First-principles data

According to transition-state theory on HSE06-D3(BJ)//r²SCAN+rVV10, the reaction O-H* + MoF6 → O-MoF5* + HF on aminated m-HfO2(001) (3.8 μ-NH2 and 3.8 μ-OH per nm²) (1.06 nm² cell, gas at 10 Pa) (remark: r2SCAN+rVV10 missed its lab check on sticking probabilities; a lower path may exist; the slab has a lower form) has a common logarithm of the rate coefficient for the reverse process (per second) at 250 °C of 9.8 and a log10 of the reaction probability at 250 °C of -0.7.

At the transition-state theory on rev-vdW-DF2//r²SCAN+rVV10 level, the reaction [C2H6N]* + MoO2Br2 → Br* + [C2H6N]MoO2Br* at a full inhibitor layer of bis(dimethylamino)dimethylsilane (bound by SiMe2(NMe2)2 → SiC4H12N* + C2H6N*; 1.3 per nm²) on clean W(110) surface (1.48 nm² cell, gas at 10 Pa) (remark: not checked against measurements; with estimated vibrations) shows a common logarithm of the rate coefficient for the reverse process (per second) at 400 °C of 7.0 and a log10 of the reaction probability at 400 °C of 0.0.

According to transition-state theory on rev-vdW-DF2//r²SCAN+rVV10, the reaction MoH(C5H5)2* + H2 → MoH2(C5H5)2* + H* (with that H on an atom that held the fragment) on TiN(111), with a full layer of O in the places of the next N, and H on one O in three, carrying the product of O-H* + MoCp2H2 → O-MoH(C5H5)2* + H2 (0.93 nm² cell, gas at 10 Pa) (remark: not checked against measurements; a product has no bond to the surface, and might desorb; a structure isn't fully relaxed; other bonds change too; the precursor's own reaction is doubtful; the reference surface relaxed to a lower form) has a common logarithm of the rate coefficient for the reverse process (per second) at 250 °C of -10.3.

According to transition-state theory on r²SCAN+rVV10, the reaction MoCl5 → MoCl4* + Cl* at a full inhibitor layer of aniline (bound by aniline → C6H6N* + H*; 3.6 per nm²) on unpassivated (111)-oriented CoSi2 with a terminal Si-Co-Si trilayer (1.10 nm² cell, gas at 10 Pa) (remark: not checked against measurements; an unconfirmed saddle; with estimated vibrations) has a common logarithm of the rate coefficient for the reverse process (per second) at 400 °C of 3.5.

At the transition-state theory on r²SCAN+rVV10 level, the reaction MoO2Cl2 → MoO2Cl* + Cl* at a full inhibitor layer of (dimethylamino)trimethylsilane (bound by SiMe3(NMe2) → SiC5H14N* + ½ H2; 2.2 per nm²), less one molecule per cell, on clean Ru(10-10) surface (0.92 nm² cell, gas at 10 Pa) (remark: not checked against measurements; its electronic state is in doubt; r2SCAN+rVV10's magnetism here may be an artefact; with estimated vibrations) shows a common logarithm of the rate coefficient for the reverse process (per second) at 400 °C of 9.4.

At the transition-state theory on r²SCAN+rVV10 level, the reaction MoCl5 → MoCl4* + Cl* at a full inhibitor layer of butanethiol (bound by BuSH → C4H9S* + ½ H2; 5.0 per nm²), less one molecule per cell, on (110)-oriented Mo with a (2×1) superstructure of O in threefold hollows (one O per two surface Mo atoms) (1.82 nm² cell, gas at 10 Pa) (remark: not checked against measurements; a product has no bond to the surface, and might desorb; an unconfirmed saddle; each molecule is taken to wait as the bound ion; the reference layer relaxed to a lower form; with estimated vibrations) shows a common logarithm of the rate coefficient for the reverse process (per second) at 400 °C of 11.1.

According to transition-state theory on optB88-vdW//r²SCAN+rVV10, the reaction C8H20NSi* → CH2* + C7H18NSi* at a full inhibitor layer of butyl(dimethylamino)dimethylsilane (bound by SiMe2(nBu)(NMe2) → SiC8H20N* + ½ H2; 1.3 per nm²) on clean Cu(111) surface (1.48 nm² cell) (remark: r2SCAN+rVV10 missed its lab check on layers' densities and losses; an unconfirmed saddle; other bonds change too; the products may lie far above their lowest places; the saddle may be that of another motion; with estimated vibrations) has a common logarithm of the rate coefficient for the reverse process (per second) at 250 °C of 9.5.

At the transition-state theory on r²SCAN+rVV10 level, the reaction [C6H6N]* + MoCl5 → Cl* + [C6H6N]MoCl4 at a full inhibitor layer of aniline (bound by aniline + OH* → C6H6N* + H2O; 3.3 per nm²) on (0001) facet of hexagonal La2O3 bearing 10.0 hydroxyl (OH) groups per square nanometer (1.20 nm² cell, gas at 10 Pa) (remark: not checked against measurements; from a constrained structure, not a true saddle; other bonds change too; the constraint may raise the top; the slab has a lower form; the surface has many forms, and lower ones may exist; with estimated vibrations) shows a common logarithm of the rate coefficient for the reverse process (per second) at 400 °C of -4.5.